Simulation summary

GGA-PBEsol run on ilmenite-type nickel titanate(0001) slab, 18.1 Å thick film finished: surface energy per unit area = 1.5 J/m²
revPBE+D3(BJ) run on potassium phosphide (K3P) (P63/mmc, no. 194), (0001)-oriented surface, 10.1 Å thick film (remark: doubtful: it includes the strain energy of another functional's geometry) finished: surface energy per unit area = 0.4 J/m²
GGA-PBEsol run on Ti2N2O(010) slab (Cmc21, no. 36), 12.0 Å thick film finished: surface energy per unit area = 1.4 J/m²
MEAM (force field) run on VCo3 (I4/mmm), (100) surface, 5.2 Å film finished: surface energy per unit area = 2.4 J/m²
revTPSS run on akimotoite (MgSiO3) (R-3), (0001) surface, 13.7 Å film (remark: doubtful: it includes the strain energy of another functional's geometry) finished: surface energy per unit area = 1.1 J/m²
GGA-PBEsol run on alpha-AuTi3 (Pm-3m), (111) surface, 9.3 Å film finished: surface energy per unit area = 2.0 J/m²
EAM (force field) run on PdNi (C2/m), (001) surface, 13.0 Å film finished: surface energy per unit area = 1.8 J/m²
GGA-PBE run on HfZrN2 (P4/mmm), (110) surface, 6.8 Å film finished: surface energy per unit area = 1.4 J/m²